Computed values

VTi2W3 [P4/mmm] / r²SCAN+SOC / cell volume per atom: 15.4 Å3/atom